Calculated properties

Q: What does r²SCAN ΔSCF give for an O atom (of a hydroxyl; neighbours Zn at 2.00 Å (which has 5 O), Zn at 2.07 Å (4 O), In at 2.16 Å (6 O); H at 0.994 Å; 0.99 Å from the defect) at interstitial H (charge +1; as a hydroxyl; nearest metals Zn at 2.3 Å, Zn at 2.4 Å, Zn at 2.5 Å, In at 2.5 Å and In at 2.7 Å) in amorphous InGaZnO4 (remark: a learned potential made the glass; without the cell's charged background, about 0.2 eV higher per unit of positive charge)?
A: The O 1s core-level binding energy shift relative to the O average in the defect-free film is 1.13 eV.

Task: estimate the HSE06+D3(BJ)//r²SCAN+rVV10 result for Mo4 adsorbed on CH₃-terminated α-cristobalite SiO₂(101) (4.9 Si-CH₃/nm²) (most stable structure located, not reacted with the substrate) (remark: the same calculation in r2SCAN+rVV10 missed its lab check; rests on an intact structure that is metastable against reacting with the surface).
Answer: energy gain per atom on clustering of isolated adatoms (positive if clustering is favourable) 1.66 eV and splitting energy into 2-atom + 2-atom adsorbed clusters 2.01 eV